| formula | system | theory | remark | result |
|---|---|---|---|---|
| F on O's site in amorphous In-Ga-Zn oxide (In:Ga:Zn = 1:3:2) | at an O site originally bonded to Ga at 1.85 Å, Ga at 1.87 Å, Ga at 1.89 Å | HSE06 (relaxed in HSE06) | a learned potential made the glass; not checked against measurements; one site in one model | O-vacancy filling reaction energy vs. ½F2 (q_empty = +2, q_filled = +1, E_F at CBM, favorable below zero) -3.37 eV |
| Cl-doped amorphous In-Zn-O (one Cl_O, In:Zn = 1:5) | O site originally coordinated by four Zn atoms at 1.96, 1.99, 2.01 and 2.09 Å | r2SCAN | a learned potential made the glass; not checked against measurements; one site in one model | O-vacancy filling reaction energy vs. ½Cl2 (q_empty = 0, q_filled = +1, E_F at CBM, favorable below zero) -2.82 eV; O-vacancy filling reaction energy vs. ½Cl2 (q_empty = +2, q_filled = +1, E_F at CBM, favorable below zero) -1.90 eV |